Simulation summary

At the DFT-PBEsol level, YSc2N3 [P4/nmm] shows a minimum optical phonon frequency ω_min at the Γ point (imaginary modes negative) of 115.2 cm^-1.
According to MACE-MPA-0 (machine-learned potential), PbRuTeO6 [P312] has a minimum optical phonon frequency ω_min at the Γ point (imaginary modes negative) of 67.69 cm^-1.
According to Stillinger-Weber (force field), ordered Hg0.6Zn0.4Te [Imm2] has a minimum optical phonon frequency ω_min at the Γ point (imaginary modes negative) of 33.59 cm^-1.
At the DFT-PBEsol level, InGaSSe [P2/m] shows a minimum optical phonon frequency ω_min at the Γ point (imaginary modes negative) of 41.55 cm^-1.